Computed values

At the detailed balance with unit sticking on rev-vdW-DF2 level, CH3OH adsorbed on Ni(111) (remark: this method missed its lab check on binding energies) shows a log10 of the rate constant for desorption in s⁻¹ at 200 °C of 10.4, a log10 of the rate constant for desorption in s⁻¹ at 300 °C of 11.3 and a log10 of the rate constant for desorption in s⁻¹ at 400 °C of 11.9.
At the ωB97X-D3(BJ) level, the post-reaction complex for the gas-phase ligand metathesis TaCl<sub>5</sub> + Al(C<sub>2</sub>H<sub>5</sub>)<sub>3</sub> → Ta(C<sub>2</sub>H<sub>5</sub>)Cl<sub>4</sub> + Al(C<sub>2</sub>H<sub>5</sub>)<sub>2</sub>Cl (in the singlet electronic state) shows an Al-Cl bond distance (bond that forms during the reaction) of 2.28 Å and an Al-Cl MBO (bond formed on reaction) of 0.63.
At the hybrid DFT (HSE06) level, interstitial Y in diamond cubic Si (Fd-3m) (charge +1, spin 1, about C3v symmetry, nucleus: Si with 4 Si at 2.35 to 2.36 Å, 5.99 Å from the atom with the most spin, mean of 3 alike) (remark: the ground state is unsure; the isotropic part lacks core polarization) shows a Fermi-contact hyperfine coupling a for silicon-29 of -10.3 MHz and an axial component b of the ²⁹Si hyperfine tensor (A∥ = a + 2b) of -0.19 MHz.
At the HISS level, V_O near the interface of HfO<sub>2</sub>/SiO<sub>2</sub> on Si<sub>0.75</sub>Ge<sub>0.25</sub>(001) pseudomorphically strained to Si (2.6 Å into the amorphous SiO2 from interface 1, the upper (001) face of Si0.75Ge0.25 against SiO2, total charge 0, reaction: among the atoms of Si-Si + H2, a step that breaks H-H and forms Hf-O, Si-H and Si-H) (remark: one path at one site in one model; a more direct path may be much lower; not checked against measurements) shows a reverse activation energy of 4.26 eV.
According to transition-state theory on r2SCAN+rVV10, the reaction Si-N + NH3 → Si-NH2 + H-N of one molecule with one Si-N bond in hydrogenated amorphous silicon carbonitride (SiCN:H) with 39% H (modelled as Si36N22C28H54) (at one 1.77 Å bond picked for a low transition state, with the attacked Si bonded to 2 N and 2 C, and the leaving N to 1 H and 2 Si at angles of 116° and 118° to the bond) (remark: not checked against measurements; the glass is a bond-switching model; no tunnelling or back reaction) has a log10 of the pre-exponential factor in s⁻¹ at 25 °C, including the zero-point contribution of 11.2, a log10 of the rate constant in s⁻¹ from the pre-reaction complex at 400 °C of 1.6, a decadic logarithm of the rate in s⁻¹, normalised per bond, with the dissolved molecules in equilibrium with 1 bar of gas at 400 °C of -0.6, a log10 of the pre-exponential factor in s⁻¹ at 400 °C, including the zero-point contribution of 10.3, a log10 of the rate constant in s⁻¹ from the pre-reaction complex at 900 °C of 5.0 and a decadic logarithm of the rate in s⁻¹, normalised per bond, with the dissolved molecules in equilibrium with 1 bar of gas at 900 °C of 1.8.
At the DFT-PBEsol level, the point defect Al<sub>i</sub> in AuAl (No. 11) (cell_angle_beta 92) (remark: the same calculation in r2SCAN missed its lab check on diffusion in compounds; a lower path may exist) shows a migration energy across (100) of 0.51 eV, an activation energy of diffusion, formation plus migration, across (100), stoichiometric crystal at 300 °C of 2.48 eV, a migration energy along the b axis of 0.12 eV, an activation energy for diffusion along b (formation + migration), stoichiometric crystal at 300 °C of 2.09 eV, a migration energy across (001) of 0.83 eV and an activation energy of diffusion, formation plus migration, across (001), stoichiometric crystal at 300 °C of 2.80 eV.
According to PBE0-D3(BJ)//ωB97X-D3(BJ), the gas-phase dissociation SiCl3(OPh) → SiCl3 + OPh (remark: not checked against measurements) has a bond strength (BDE, 0 K) of 3.95 eV.
According to one-shot HSE06 on r2SCAN+rVV10 orbitals and geometries, a free-standing (100) slab of nonpolar orthorhombic (Pbcn) Hf<sub>0.5</sub>Zr<sub>0.5</sub>O<sub>2</sub> with 6 cation layers (clean film at a biaxial strain of +3%, Hf planes alternating with Zr planes, indexed to a 4.9 × 5.7 × 5.2 Å bulk cell) (remark: not checked against measurements; the k-mesh can miss a band edge) has a mean electron affinity χ of the two faces, referenced to the bulk conduction band minimum of 2.80 eV.